r²SCAN ΔSCF on r²SCAN+rVV10 geometries predicts that a C atom (in C13H17O4Zr; bonded to H, O and 2 C; one of 2 alike) of the adsorbed product of the step O-Zr(MeCp)2(OMe)* + O3 → O-Zr(MeCp)(OMe)(MeCpO3)* (earlier: Zr(MeCp)2Me(OMe) binds at O-H and loses Me as CH4) on low-cristobalite SiO$_{2}$ (101) facet terminated by single silanols at 4.9/nm² (adsorbed at a surface density of 0.61 × 10¹⁴ per cm²) (remark: not checked against measurements; the product may have lower forms) has a core-level C 1s binding-energy shift (relative to C bonded to H, 2 C and Zr in gaseous Zr(MeCp)2Me(OMe), a mean over 4 such atoms) of 2.46 eV, an initial-state part of the C 1s shift (relative to C bonded to H, 2 C and Zr in gaseous Zr(MeCp)2Me(OMe), a mean over 4 such atoms) of 2.59 eV and a final-state (screening) part of the C 1s shift (relative to C bonded to H, 2 C and Zr in gaseous Zr(MeCp)2Me(OMe), a mean over 4 such atoms) of -0.13 eV.